Computed values

monoclinic Li3Mn2TiSe6 (C2/m) by DFT-r2SCAN → electrons per atom (filled shells, Mn 3d) 5.3, band centre from the Fermi level (filled shells, Mn 3d) -3.29 eV, electrons per atom (filled shells, Ti 3d) 2.6, band centre from the Fermi level (filled shells, Ti 3d) -3.04 eV, electrons per atom (filled shells, Se 4p) 4.9, band centre from the Fermi level (filled shells, Se 4p) -2.96 eV